Simulation summary

FeCuSn (P4/nmm); DFT (r2SCAN); area-averaged γ of the equilibrium crystal shape (ECS) 1.04 J/m^2; percentage of total facet area from the dominant form in the equilibrium morphology 35 %; flatness of the crystal's equilibrium form 1.467; elongation of the Wulff polyhedron 1; sphericity of the Wulff shape 0.90; E_f of a 5 nm nanoparticle 0.236 eV per atom
Ta3Pt (Pm-3n); DFT (r2SCAN); area-averaged γ of the equilibrium crystal shape (ECS) 2.82 J/m^2; flatness of the crystal's equilibrium form 1; elongation of the Wulff polyhedron 1; sphericity of the Wulff shape 0.98; E_f of a 5 nm nanoparticle -0.088 eV per atom
monoclinic ThCCl (C2/m, No. 12); r2SCAN+rVV10; area-averaged γ of the equilibrium crystal shape (ECS) 0.31 J/m^2; percentage of total facet area from the dominant form in the equilibrium morphology 78 %; flatness of the crystal's equilibrium form 7.123; elongation of the Wulff polyhedron 1.19; sphericity of the Wulff shape 0.51; E_f of a 5 nm nanoparticle -1.386 eV per atom
orthorhombic SrPdGa₃ (Cmcm, No. 63); DFT (PBEsol); area-averaged γ of the equilibrium crystal shape (ECS) 1.02 J/m^2; percentage of total facet area from the dominant form in the equilibrium morphology 26 %; flatness of the crystal's equilibrium form 1.013; elongation of the Wulff polyhedron 1.01; sphericity of the Wulff shape 0.96; E_f of a 5 nm nanoparticle -0.479 eV per atom
tetragonal CaLa₂Bi₂ (I4/mmm, No. 139); r2SCAN+rVV10; area-averaged γ of the equilibrium crystal shape (ECS) 0.72 J/m^2; flatness of the crystal's equilibrium form 1; elongation of the Wulff polyhedron 1.03; E_f of a 5 nm nanoparticle -0.838 eV per atom
Tb2Tl (Pmmn), face: (0 1 0); DFT (r2SCAN); area-averaged γ of the equilibrium crystal shape (ECS) 1.02 J/m^2; percentage of total facet area from the dominant form in the equilibrium morphology 34 %; flatness of the crystal's equilibrium form 1.01; elongation of the Wulff polyhedron 1.16; sphericity of the Wulff shape 0.94; area fraction of {010} facets in the Wulff shape 3.1 %
rhombohedral Sc₄Sb₃S (R-3m, No. 166); r2SCAN+rVV10; area-averaged γ of the equilibrium crystal shape (ECS) 0.71 J/m^2; percentage of total facet area from the dominant form in the equilibrium morphology 96 %; flatness of the crystal's equilibrium form 1; elongation of the Wulff polyhedron 1.02; sphericity of the Wulff shape 0.81; E_f of a 5 nm nanoparticle -1.190 eV per atom
tetragonal ScHf₂Sb (I-4, No. 82); r2SCAN+rVV10; area-averaged γ of the equilibrium crystal shape (ECS) 1.643 J/m^2; percentage of total facet area from the dominant form in the equilibrium morphology 31 %; flatness of the crystal's equilibrium form 1; elongation of the Wulff polyhedron 1.09; sphericity of the Wulff shape 0.96; E_f of a 5 nm nanoparticle -0.253 eV per atom
rhombohedral La₅Te₄I (R-3m, No. 166); DFT (r2SCAN); area-averaged γ of the equilibrium crystal shape (ECS) 0.44 J/m^2; flatness of the crystal's equilibrium form 1.347; elongation of the Wulff polyhedron 1; sphericity of the Wulff shape 0.85; E_f of a 5 nm nanoparticle -1.559 eV per atom
tetragonal NbGeSb (P4/nmm, No. 129); DFT (r2SCAN); area-averaged γ of the equilibrium crystal shape (ECS) 1.26 J/m^2; percentage of total facet area from the dominant form in the equilibrium morphology 26 %; flatness of the crystal's equilibrium form 1.389; elongation of the Wulff polyhedron 1; sphericity of the Wulff shape 0.93; E_f of a 5 nm nanoparticle -0.177 eV per atom
trigonal In₃Te₂Se₂ (P-3m1, No. 164); r2SCAN+rVV10; area-averaged γ of the equilibrium crystal shape (ECS) 0.238 J/m^2; percentage of total facet area from the dominant form in the equilibrium morphology 59 %; flatness of the crystal's equilibrium form 2.94; elongation of the Wulff polyhedron 1; sphericity of the Wulff shape 0.75; E_f of a 5 nm nanoparticle -0.441 eV per atom
tetragonal LiSc₂Rh₃ (P4/mmm, No. 123); DFT (r2SCAN); area-averaged γ of the equilibrium crystal shape (ECS) 1.678 J/m^2; percentage of total facet area from the dominant form in the equilibrium morphology 21 %; flatness of the crystal's equilibrium form 1.3; elongation of the Wulff polyhedron 1; sphericity of the Wulff shape 0.95; E_f of a 5 nm nanoparticle -0.563 eV per atom
TiTa2B4 (Immm); DFT (r2SCAN); area-averaged γ of the equilibrium crystal shape (ECS) 3.456 J/m^2; percentage of total facet area from the dominant form in the equilibrium morphology 38 %; flatness of the crystal's equilibrium form 1.01; elongation of the Wulff polyhedron 1.04; sphericity of the Wulff shape 0.95; E_f of a 5 nm nanoparticle -0.693 eV per atom
orthorhombic Gd₂ZrO₅ (Pnma, No. 62); DFT (r2SCAN); area-averaged γ of the equilibrium crystal shape (ECS) 1.01 J/m^2; percentage of total facet area from the dominant form in the equilibrium morphology 48 %; flatness of the crystal's equilibrium form 1.152; elongation of the Wulff polyhedron 1.06; sphericity of the Wulff shape 0.88; E_f of a 5 nm nanoparticle -3.576 eV per atom
LiCoSn4 (I4/mcm), face: (0 0 1); DFT (PBEsol); area-averaged γ of the equilibrium crystal shape (ECS) 0.70 J/m^2; percentage of total facet area from the dominant form in the equilibrium morphology 22 %; flatness of the crystal's equilibrium form 1.3; elongation of the Wulff polyhedron 1; sphericity of the Wulff shape 0.96; E_f of a 5 nm nanoparticle -0.089 eV per atom
LaMn4Si2 (Cmmm); DFT (PBEsol); area-averaged γ of the equilibrium crystal shape (ECS) 2.21 J/m^2; percentage of total facet area from the dominant form in the equilibrium morphology 21 %; flatness of the crystal's equilibrium form 1.378; elongation of the Wulff polyhedron 1.03; sphericity of the Wulff shape 0.94; E_f of a 5 nm nanoparticle -0.176 eV per atom
cubic Nb₃Be₃B (Fd-3m, No. 227); DFT (r2SCAN); area-averaged γ of the equilibrium crystal shape (ECS) 2.30 J/m^2; percentage of total facet area from the dominant form in the equilibrium morphology 39 %; flatness of the crystal's equilibrium form 1; elongation of the Wulff polyhedron 1; sphericity of the Wulff shape 0.97; E_f of a 5 nm nanoparticle 0.070 eV per atom
rhombohedral ordered Sr₀.₈Ca₀.₂O (R-3m, No. 166); DFT (r2SCAN); area-averaged γ of the equilibrium crystal shape (ECS) 0.63 J/m^2; percentage of total facet area from the dominant form in the equilibrium morphology 100 %; flatness of the crystal's equilibrium form 1; elongation of the Wulff polyhedron 1; sphericity of the Wulff shape 0.81; E_f of a 5 nm nanoparticle -2.911 eV per atom
tetragonal TaMoN (P4/nmm, No. 129); DFT (PBEsol); area-averaged γ of the equilibrium crystal shape (ECS) 2.17 J/m^2; percentage of total facet area from the dominant form in the equilibrium morphology 44 %; flatness of the crystal's equilibrium form 1.686; elongation of the Wulff polyhedron 1; sphericity of the Wulff shape 0.82; E_f of a 5 nm nanoparticle -0.655 eV per atom
ZrMnFe (Amm2); DFT (PBEsol); area-averaged γ of the equilibrium crystal shape (ECS) 2.709 J/m^2; flatness of the crystal's equilibrium form 1; elongation of the Wulff polyhedron 1.03; sphericity of the Wulff shape 0.97; E_f of a 5 nm nanoparticle 0.056 eV per atom
monoclinic Sc₅Sb₂ (C2/c, No. 15); r2SCAN+rVV10; area-averaged γ of the equilibrium crystal shape (ECS) 1.17 J/m^2; percentage of total facet area from the dominant form in the equilibrium morphology 18 %; flatness of the crystal's equilibrium form 1.002; elongation of the Wulff polyhedron 1.05; sphericity of the Wulff shape 0.96; E_f of a 5 nm nanoparticle -0.441 eV per atom
orthorhombic K₃TeCl (Pnma, No. 62); r2SCAN+rVV10 (remark: with most of the surface rearranged); area-averaged γ of the equilibrium crystal shape (ECS) 0.25 J/m^2; percentage of total facet area from the dominant form in the equilibrium morphology 64 %; flatness of the crystal's equilibrium form 1.02; elongation of the Wulff polyhedron 1.03; sphericity of the Wulff shape 0.92; E_f of a 5 nm nanoparticle -1.522 eV per atom
ScAl2Ge (P4/mmm); r2SCAN+rVV10; area-averaged γ of the equilibrium crystal shape (ECS) 1.025 J/m^2; flatness of the crystal's equilibrium form 1.12; elongation of the Wulff polyhedron 1; sphericity of the Wulff shape 0.90; E_f of a 5 nm nanoparticle -0.273 eV per atom
orthorhombic Ba₃Pd₄Bi₄ (Immm, No. 71); r2SCAN+rVV10; area-averaged γ of the equilibrium crystal shape (ECS) 0.67 J/m^2; percentage of total facet area from the dominant form in the equilibrium morphology 27 %; flatness of the crystal's equilibrium form 1.01; elongation of the Wulff polyhedron 1.02; sphericity of the Wulff shape 0.96; E_f of a 5 nm nanoparticle -0.550 eV per atom
rhombohedral Y₄ZnTe₃ (R-3m, No. 166); r2SCAN+rVV10; area-averaged γ of the equilibrium crystal shape (ECS) 0.78 J/m^2; flatness of the crystal's equilibrium form 1; elongation of the Wulff polyhedron 1.03; E_f of a 5 nm nanoparticle -1.044 eV per atom
rhombohedral Sc₄CS₂ (R-3m, No. 166); DFT (r2SCAN); area-averaged γ of the equilibrium crystal shape (ECS) 0.93 J/m^2; percentage of total facet area from the dominant form in the equilibrium morphology 81 %; flatness of the crystal's equilibrium form 1.005; elongation of the Wulff polyhedron 1; sphericity of the Wulff shape 0.84; E_f of a 5 nm nanoparticle -1.310 eV per atom
orthorhombic Li₅Sr₃Cd₂ (Cmmm, No. 65); r2SCAN+rVV10; area-averaged γ of the equilibrium crystal shape (ECS) 0.50 J/m^2; percentage of total facet area from the dominant form in the equilibrium morphology 31 %; flatness of the crystal's equilibrium form 1.138; elongation of the Wulff polyhedron 1.1; sphericity of the Wulff shape 0.94; E_f of a 5 nm nanoparticle 0.031 eV per atom
Zr2O (P312); DFT (PBEsol); area-averaged γ of the equilibrium crystal shape (ECS) 1.81 J/m^2; percentage of total facet area from the dominant form in the equilibrium morphology 36 %; flatness of the crystal's equilibrium form 1.052; elongation of the Wulff polyhedron 1; sphericity of the Wulff shape 0.94; E_f of a 5 nm nanoparticle -1.675 eV per atom
orthorhombic ordered Hf₀.₂₅Ti₀.₇₅N (Cmmm, No. 65); DFT (PBEsol); area-averaged γ of the equilibrium crystal shape (ECS) 1.519 J/m^2; flatness of the crystal's equilibrium form 1; elongation of the Wulff polyhedron 1.01; sphericity of the Wulff shape 0.81; E_f of a 5 nm nanoparticle -1.743 eV per atom
trigonal Cr₃TiTe₈ (P-3m1, No. 164); r2SCAN+rVV10; area-averaged γ of the equilibrium crystal shape (ECS) 0.42 J/m^2; percentage of total facet area from the dominant form in the equilibrium morphology 54 %; flatness of the crystal's equilibrium form 2.66; elongation of the Wulff polyhedron 1; sphericity of the Wulff shape 0.79; E_f of a 5 nm nanoparticle -0.369 eV per atom
orthorhombic TaGa₂ (Cmmm, No. 65); DFT (r2SCAN); area-averaged γ of the equilibrium crystal shape (ECS) 1.07 J/m^2; percentage of total facet area from the dominant form in the equilibrium morphology 86 %; flatness of the crystal's equilibrium form 1; elongation of the Wulff polyhedron 1.01; sphericity of the Wulff shape 0.87; E_f of a 5 nm nanoparticle -0.019 eV per atom
tetragonal TiMnPt₂ (P4/mmm, No. 123); DFT (r2SCAN); area-averaged γ of the equilibrium crystal shape (ECS) 1.86 J/m^2; flatness of the crystal's equilibrium form 1.14; elongation of the Wulff polyhedron 1; E_f of a 5 nm nanoparticle -0.649 eV per atom